Computed values

## adsorbed SnCl4 on the hydroxylated (-111) surface of monoclinic ZrO2, with 4.5 bridging OH groups per nm², coverage 0.75 per nm², intact
rev-vdW-DF2//r²SCAN+rVV10 results
remark: not checked against measurements; a bond of the surface opens
adsorption energy (negative if bound): -2.22 eV

## Si–O bond cleavage at Si(OH)2-O in the Si(OH)2O(SiH2O)2 ring (a cluster model of strained SiO2) by H3PO4 in aqueous solution, 3 further explicit waters, etchant at 1 mol/L, associative path
ωB97M-V/SMD//B3LYP-D4 results
remark: this method missed its lab check
relative electronic energy of the product complex (separated reactants set to zero): -57.6 kJ/mol

## amorphous Ga-Zn-O with Ga:Zn = 1:2, Ga atom (bonded to 4 O; 3.36 Å from the defect) at an O vacancy holding two H (charge +2; as one H on metal and a hydroxyl; the missing O was bonded to 1 Ga and 3 Zn; nearest metals Ga at 1.9 Å, Zn at 1.9 Å, Zn at 2.1 Å, Zn at 2.8 Å and Zn at 3.3 Å)
HSE06 on r²SCAN geometries results
remark: such values missed their lab check; a learned potential made the glass
NQCC C_Q for Ga-71: -8.2 MHz

## hydrogenated amorphous silicon carbon nitride (SiCN:H) with 21 at.% H (model composition Si46N32C26H28), reaction Si-C + NH3 → Si-NH2 + H-C of one molecule with one Si-C bond, lowest found in a search over such bonds
r²SCAN on r²SCAN+rVV10 geometries results
remark: barely checked against measurements; the glass is a bond-switching model; this glass's gap and easiest reactions may be those of defects; probably about 0.2 eV too low, to judge by coupled cluster on molecules
TS energy (relative to the isolated molecule and bare glass): 0.55 eV

## gaseous VCp, name: (cyclopentadienyl)vanadium
ωB97M-V//ωB97X-D3(BJ) results
remark: not checked against measurements
vertical electron affinity: 0.33 eV

## splitting of chemisorbed CH3N into adsorbed CH3 and a nitrogen adatom on Si-terminated WSi2(112) with the tetragonal structure
RPBE//rev-vdW-DF2 results
activation energy from the adsorbed reactant: 1.87 eV

## one Ti atom on free-standing single-layer trigonal-prismatic (1H) MoS2 with one top-face S vacancy, at 6% biaxial tensile strain
r²SCAN+rVV10 results
remark: not checked against measurements; leaving the opening costs more
Eb(top→bottom) through the sheet, referenced to the landing site: 0.83 eV
Eb(bottom→top) through the sheet, referenced to the landing site: 0.83 eV
penetration barrier through the sheet from the most stable site: 0.93 eV

## W (110), bare, MoCl5 adsorbed on a full inhibitor layer of N,N-dimethylaniline (bound by PhNMe2 → C8H10N* + ½ H2; 2.0 per nm²), less one molecule per cell,, 1.48 nm² cell
transition-state theory on r²SCAN+rVV10 results
remark: not checked against measurements; with estimated vibrations
Arrhenius desorption activation energy of the intact molecule at 400 °C: 6.76 eV
log10 of the frequency factor for molecular desorption in s⁻¹ at 400 °C: 18.7
log10 of the rate constant for non-dissociative desorption in s⁻¹ at 250 °C: -46.5
log10 of the rate constant for non-dissociative desorption in s⁻¹ at 400 °C: -32.0
log10 of the rate constant for non-dissociative desorption in s⁻¹ at 550 °C: -22.7

## V_Si near the fully strained Si0.75Ge0.25/Si(001) heterointerface, 3.4 Å into the Si0.75Ge0.25 from interface 1, at a site bonded to 4 Si
HISS results
remark: one site in one model; a nearby site is lower; a lower state of another sort isn't counted; the same calculation in HSE06 missed its lab check
effective Hubbard correlation energy U of the defect at charge +1: 0.21 eV
effective Hubbard correlation energy U of the defect at charge 0: 0.75 eV
effective Hubbard correlation energy U of the defect at charge -1: -0.37 eV

## NbSi2 [#181], (10-12) face, outer planes as cut: Si/Si2/Si/NbSi at depths of 0.0/0.5/0.9/1.3 Å
rev-vdW-DF2 results
remark: not checked against measurements
work function Φ: 5.05 eV
measured: NbSi2 (P6222): work function 4.2 eV

## one Pt atom on free-standing monolayer 1T-HfSe2 with one Se vacancy in the upper face, where it lands from above
r²SCAN+rVV10 results
remark: this method missed its lab check
vertical displacement from the sheet midplane, upward positive: 1.48 Å

## bare Ir(111) facet, reaction MoOCl4 → MoOCl3* + Cl* (dissociative adsorption), 1.02 nm² cell
r²SCAN+rVV10 results
remark: this method missed its lab check on barriers; a higher saddle may lie on the way; a lower path may exist; the saddle covers only a later part of the step
activation energy from the start of the reaction path: 0.02 eV
apparent activation energy (TS relative to the separated reactants): -3.41 eV
reverse barrier: 0.42 eV

## hcp-Ru(0001) slab with one Ta atom adsorbed per supercell, 101 Å² surface cell
r2SCAN results
remark: not checked against measurements
k∥-conserving fraction of electron reflection: 0.57
interband share of electron reflection: 0.35

## the gas-phase reaction V(NEtMe)4 + NH3 → V(NH2)(NEtMe)3 + HNEtMe
transition-state theory on r²SCAN-D4//PBE0-D3(BJ) results
remark: not checked against measurements; the barrier from the reactants' complex may be much higher
log10 of the reaction frequency per molecule (s⁻¹) in 100 Pa of co-reactant at 200 °C: -5.8
log10 of the reaction frequency per molecule (s⁻¹) in 100 Pa of co-reactant at 300 °C: -4.5
log10 of the reaction frequency per molecule (s⁻¹) in 100 Pa of co-reactant at 400 °C: -3.6

## amorphous In-Ga oxide (In:Ga = 1:1), O atom (bonded to 2 In and 1 Ga at 1.83 to 2.19 Å), defect-free, quenched sample 4
LAK on r²SCAN geometries results
remark: such values missed their lab check; a learned potential made the glass
C_Q (e²qQ/h) of ¹⁷O: 4.51 MHz

## CoSi2 [Fm-3m], neutral Co vacancy
RPBE on r²SCAN geometries results
remark: not checked against measurements
E_form vs. elemental bulk Co: 2.05 eV

## the reaction CH3NH* → CH3N* + H* on Al-terminated RuAl(100)
rev-vdW-DF2 results
remark: this method missed its lab check
activation energy from the adsorbed reactant: 1.40 eV

## an O vacancy near the interface of HfO2 on Ge(001), 0.4 Å into the amorphous HfO2 from interface 1, the upper (001) face of Ge against HfO2, total charge +1, reaction: H in the O vacancy → the vacancy + H on a nearby anion
HSE06 + transition-state theory with a kT/h prefactor results
remark: one path at one site in one model; may include a change elsewhere in the stack; not checked against measurements
log10 of the ZPE-corrected forward rate constant in s⁻¹ at 125 °C: 4.5
log10 of the ZPE-corrected forward rate constant in s⁻¹ at 400 °C: 8.2
log10(k_rev/s⁻¹) with zero-point energy correction at 125 °C: -11.4
log10(k_rev/s⁻¹) with zero-point energy correction at 400 °C: -1.3

## HfO2/SiO2 on Si(110), Si atom (bonded to 3 Si at 2.28 to 2.31 Å; 0.0 Å from the defect's centre; 1.2 Å into the Si from the Si/SiO2 interface at the channel's lower face) at a Si dangling bond (backed by three Si, a centre of the Pb family) (charge +1; 1.2 Å into the Si from the Si/SiO2 interface at the channel's lower face) in a stack
HSE06 results
remark: one small model of the interface
ground-state IAO charge of Si: 0.16 e

## gas-phase dissociative electron attachment e⁻ + SbH2(tBu) → SbH2⁻ + tBu
ωB97M-V//ωB97X-D3(BJ) results
remark: not checked against measurements
thermochemical reaction threshold ΔE(0 K): 0.72 eV

## bixbyite In2O3, N_O–N_O pair, in its lowest form at each charge
HSE06 results
remark: not checked against measurements
relaxation volume in charge state +2 with the Fermi level at the valence band maximum: 7.6 Å³
V_rel (q = +2, EF = CBM): 19.4 Å³

## dissociative electron ionisation of an isolated NiH molecule (products: Ni, H⁺, 2 e⁻)
B2GP-PLYP-D3(BJ)//ωB97X-D3(BJ) results
remark: not checked against measurements; the double hybrid and the other functionals disagree; spin-contaminated
thermochemical reaction threshold ΔE(0 K): 15.51 eV

## one Ga atom on free-standing graphene with a four-atom hole (one C and its three neighbours)
RPBE on r²SCAN+rVV10 geometries results
remark: the same calculation in r2SCAN+rVV10 missed its lab check
depth of the deepest binding site below the free-atom energy (positive if bound): 1.99 eV
penetration transition-state energy vs. free atom: 0.79 eV
energy at the most stable site relative to an adatom on the pristine sheet: -1.51 eV
energy relative to an adatom on the pristine sheet at the transition state for passing through: 1.27 eV

## Si2N2O [Cmc21], vacancy of Si, net spin 1 μB at charge -3 and 0 μB at charge -4
HSE06 results
remark: an unsure charge correction; such values missed their lab check
relaxation energy in charge state -3, from the equilibrium geometry of charge state -4: 0.87 eV
electron–phonon coupling strength (Huang–Rhys factor) in charge state -3, from the geometry of charge state -4: 16
effective phonon frequency ħΩ for charge state -3 in the -3/-4 configuration coordinate diagram: 44 meV
relaxation energy in charge state -4, from the equilibrium geometry of charge state -3: 0.98 eV
electron–phonon coupling strength (Huang–Rhys factor) in charge state -4, from the geometry of charge state -3: 18
effective phonon frequency ħΩ for charge state -4 in the -3/-4 configuration coordinate diagram: 47 meV

## 4H-SiC(0001) surface functionalized with one OH at each top-layer Si site, surface O atom (bonded to H and Si, and to Hf of the adsorbate; donating an H bond to O; level with the adsorbate-free surface's top heavy atom; one of 3 alike) beside intact adsorbed Hf(OMe)4, coverage 1.02 per nm²
r²SCAN on r²SCAN+rVV10 geometries results
remark: an idealized termination
ground-state q_Bader(O): -1.50 e
q_Bader(O) with the core hole (hole charge included): -0.92 e
CLS_max − CLS_min for O 1s over like atoms (initial state): 0.19 eV

## polar orthorhombic (Pca21) Hf0.5Zr0.5O2 with Ge on 6.25% of the cation sites, clamped to the polar phase's (001) plane at -2% biaxial strain, in its own lowest orientation, one quasi-random Hf15Zr15Ge2O64 cell
LDA results
remark: not checked against measurements
shortest lattice parameter of the pseudocubic cell: 4.877 Å
intermediate pseudocubic lattice parameter: 5.110 Å
longest cell edge in the pseudocubic setting: 5.222 Å

## SiO2 on (001)-oriented Si0.75Ge0.25 strained to match the silicon lattice, Si atom (bonded to 3 O at 1.63 to 1.65 Å and 1 Si at 2.47 Å; 1.4 Å from the defect's centre; 5.9 Å into the amorphous SiO2 from the interface) at an O vacancy (charge 0; 5.6 Å into the amorphous SiO2 from the interface) in a stack
HSE06 results
remark: one small model of the interface; the alloy is an ordered stand-in
ground-state IAO charge of Si: 1.39 e

## fluorine-doped silicate glass (SiOF) with 7 at% F (Si36F8O68 supercell), one triplet O2 molecule, at one cell's bottleneck, in a ring of 9 Si and 9 O atoms, centred 1.72 Å from the nearest atom of the undisturbed glass, closest contact O to F 2.45 Å
r²SCAN+rVV10 results
remark: the glass is a bond-switching model; the search can miss sites where the gas takes an electron or reacts
hop distance over the barrier: 1.4 Å
Δr_max of the glass atoms (initial to final state of the jump): 0.7 Å
diffusion barrier of that individual hop from its less stable site, with coarser settings: 0.11 eV
diffusion barrier of that individual hop from its more stable site, with coarser settings: 0.13 eV

## SnEt4 adsorbed on α-cristobalite SiO2(101) with 4.9 single silanols per nm², coverage 0.61 per nm², intact
r²SCAN+rVV10 results
adsorption-induced deformation energy of the surface: 0.07 eV
adsorbate distortion energy: 0.05 eV
interaction energy (E_int) of the distorted fragments, adsorbate and surface: -0.82 eV
E_ads,nl (nonlocal dispersion part of the adsorption energy): -0.46 eV

## aqueous cleavage of the Si-F bond of SiF3-F by HO2⁻ (keeping its O-O bond), 3 further explicit waters, etchant at 1 mol/L, associative path
ωB97M-V/SMD//B3LYP-D4 results
remark: this method missed its lab check
reactant-complex free energy at 25 °C, referenced to the free reactants: 18.9 kJ/mol
relative free energy ΔG of the adduct IM1 at 25 °C (separated reactants taken as zero): -83.6 kJ/mol
Gibbs energy at 25 °C of the second transition state, where the silicon–oxygen bond forms, referenced to infinitely separated reactants: -67.9 kJ/mol
Gibbs free energy of the second intermediate (adduct) relative to the separated reactants at 25 °C: -85.2 kJ/mol
ΔG‡ of TS3 (step with 3 H transfers) with respect to the separated reactants at 25 °C: -56.9 kJ/mol
ΔG(INT3, adduct) vs. separated reactants at 25 °C: -83.7 kJ/mol

## aqueous acid–base equilibrium [ZnCl2(H2O)2] ⇌ H⁺ + [ZnCl2(OH)(H2O)]⁻
LC-ωPBE-D3(BJ)/SMD//B3LYP-D4 with no outer waters and a literature proton hydration energy results
remark: the same calculation in ωB97M-V/SMD missed its lab check; the method's mean absolute error on like measurements is 4.1 log units
−log₁₀ Ka (T = 25 °C): 9.9

## hydrogen-free a-SiOC containing 9 at.% carbon (Si42C10O64 cell), one N2 molecule, at one cell's bottleneck, in a ring of 10 Si, 1 C and 9 O atoms, centred 2.35 Å from the nearest atom of the undisturbed glass, closest contact N to O 2.56 Å
r²SCAN+rVV10 results
remark: the glass is a bond-switching model; for the intact gas, which may also react with the glass
hop distance over the barrier: 6.2 Å
Δr_max of the glass atoms (initial to final state of the jump): 0.1 Å
diffusion barrier of that individual hop from its less stable site, with coarser settings: 0.93 eV
diffusion barrier of that individual hop from its more stable site, with coarser settings: 0.94 eV